Computed values

At the r2SCAN+rVV10 level, C18H10Cl8CuF4N2S2 in P-1 shows an effective density of states in the valence band at 300 K of 2.4e+20 cm^-3, a separation of the two highest valence bands in the VBM spin channel of 0.58 eV and an energy distance to the opposite-spin VBM of 0.55 eV.
According to r2SCAN, LaAgZn2Al in Imm2 has a volume-normalized absorption cross section of a small nanosphere in water (400–700 nm) of 25 μm²/μm³ and a volume-normalized absorption cross section of a small nanosphere in water (700–1350 nm) of 5.2 μm²/μm³.